Formula; Symmetry; System; Method; Result
HfO6Sn2Ti; I4mm, #107; cell parameters taken from Ge2HfTiO6; r2SCAN; min. optical phonon freq. at Γ (imag. as negative) -85.18 cm^-1
CoFeIrPd; Pmmm, #47; -; PBE; "DOS within ~0.2 eV of E_F 1.076 states/eV per atom; average v_F 3.146 10⁵ m/s; spin polarization P close to the Fermi level -7.89 %; largest local magnetic moment (spin contribution) 2.907 μ_B"